Simulation summary

clean W(110), reaction WCl5 → WCl4* + Cl* at a full inhibitor layer of butanethiol (bound by BuSH → C4H9S* + ½ H2; 6.1 per nm²), lateral cell area 1.48 nm², under 10 Pa of gas | transition-state theory on optB88-vdW//r2SCAN+rVV10 (remark: not checked against measurements; from a constrained structure, not a true saddle; the adsorbed precursor is ionized, so this holds only at about one per cell; the inhibitors move aside, over an unknown barrier; the top may be a constrained point on the way into the layer; with estimated vibrations) | lg(k/s⁻¹) for the reaction starting from the adsorbed state, 400 °C -14.2